Computed values

[RPBE on r2SCAN geometries] hexagonal NbN (niobium nitride) (P-6m2), Au-for-N substitution, chemical-potential range limited by precipitation of the pure elements or by vacancies forming spontaneously, without other compounds as competing phases (remark: not checked against measurements): heat of solution of bulk gold at the Nb-rich limit = 8.12 eV, heat of solution of bulk gold at the N-rich limit = 10.03 eV
[HSE06 on r2SCAN geometries] amorphous oxide with a metal composition of In:Ga:Zn = 1:4:1, O atom (bonded to 3 Ga at 1.84 to 1.88 Å), melt-quench model no. 5, without defects (remark: such values missed their lab check; a learned potential made the glass): electric quadrupole coupling constant C_Q of the O-17 nucleus = 5.62 MHz
[B2GP-PLYP-D3(BJ)//ωB97X-D3(BJ)] gas-phase dissociation P(NEt2)2(OH) → P(NEt2)2 + OH (remark: not checked against measurements): energy required to break the bond at T = 0 K = 4.06 eV
[RPBE//rev-vdW-DF2] atomic H adsorbed on Al/Ir-terminated IrAl(110) precovered with 8.8 Cl per nm², 1.02 nm² cell (remark: the same calculation in rev-vdW-DF2 missed its lab check on clean surfaces; the surface itself rearranges): formation energy relative to H2(g) = -0.05 eV, change in E_ads with respect to the pristine surface (positive = less strongly bound) = 0.46 eV
[HSE06 ΔSCF] pseudomorphic Al0.25Ga0.75N on GaN(0001), N atom (bonded to 1 H at 1.01 Å and 3 Ga at 1.95 Å; bonded to the added H; 6.3 Å into the Al0.25Ga0.75N from the interface at the Ga face (0001) of GaN) at interstitial H (charge +1; 5.3 Å into the Al0.25Ga0.75N from the interface at the Ga face (0001) of GaN) in a stack (remark: atoms' shifts narrowly missed their lab check; one small model of the interface; the alloy is an ordered stand-in): N 1s core-level shift (CLS) referenced to the same atom in the defect-free cell = 1.26 eV
[r2SCAN+rVV10//rev-vdW-DF2] surface reaction Ni(tmeda)Cl2(a) + AlI3(a) → Ni(tmeda)Cl(a) + AlClI3(a) on a slab of Al-terminated Ni2Al3(10-11), tmeda: tetramethylethylenediamine (remark: this method puts whole depositions too far uphill; an adsorbate has partly split): reaction energy relative to isolated adsorbed species, without coadsorbate interactions = 0.01 eV
[r²SCAN] o-HfO2 (No. 29), Y_Hf–H_i pair, charge -2, C1 symmetry, local vibrational mode: the highest of 3: change in harmonic wavenumber upon deuteration at the defect's H site = -427.2 1/cm, harmonic H/D frequency ratio with the defect's H replaced by D = 1.398
[DD-r2SCAN] zinc-blende ZnS (F-43m), vacancy of S next to a vacancy of Zn, in its lowest form at each charge (remark: not checked against measurements): algebraically smallest eigenvalue of Pij, the elastic dipole tensor, in the 0 charge state (positive if the crystal expands) = 0.4 eV, P2 (q = 0), elastic dipole tensor eigenvalue with P1 ≤ P2 ≤ P3 (positive for expansion) = 2.8 eV, elastic dipole tensor, max. principal value (q = 0, > 0 for expansion) = 2.8 eV
[r2SCAN+rVV10] (101)-oriented alpha-cristobalite SiO2 with 4.9 Q3 Si-OH surface sites per nm², band of the O-H stretch of weakly hydrogen-bonded OH bonded to Si (one mode per cell) at the reacting site after the step O-HfCl3* + glycol → O-HfCl2(OCH2CH2OH)* + HCl (earlier: HfCl4 binds at O-H and loses Cl as HCl), in-plane cell area of 1.6 nm² (remark: such values missed their lab check in r2SCAN+rVV10; the product may have lower forms): harmonic vibrational wavenumber ν̃ = 3746 1/cm, vibrational wavenumber in the harmonic approximation with hydrogen exchanged for deuterium = 2728 1/cm
[TASK on r2SCAN geometries] InSb (F-43m) with C on 6.25% of the In sites (9.0×10²⁰ cm⁻³), periodic array of neutral dopants, at the undoped r2SCAN+rVV10 lattice, no spin-orbit coupling (remark: not checked against measurements; its carriers are neither clearly free nor bound): VBM shift upon doping, with host-core alignment = -0.063 eV, retained spectral weight at the valence band maximum (VBM) = 90 %, C share of the VB edge = 1.0 %
[G0W0@ωB97X-D3(BJ)//ωB97X-D3(BJ)] gaseous XeF4, name: xenon tetrafluoride (remark: not checked against measurements): binding energy of occupied level 2, counted from the highest, with levels of like energy grouped = 13.3 eV, binding energy of occupied level 3, counted from the highest, with levels of like energy grouped = 14.9 eV, binding energy of occupied level 4, counted from the highest, with levels of like energy grouped = 15.5 eV, binding energy of occupied level 5, counted from the highest, with levels of like energy grouped = 16.0 eV, binding energy of occupied level 6, counted from the highest, with levels of like energy grouped = 16.5 eV, binding energy of occupied level 7, counted from the highest, with levels of like energy grouped = 18.3 eV
[r²SCAN] CdSe (P63mc), wurtzite structure, in tension along [10-10], other stresses relaxed: elastic strain energy per atom under a tensile strain of 22.5% = 166.7 meV/atom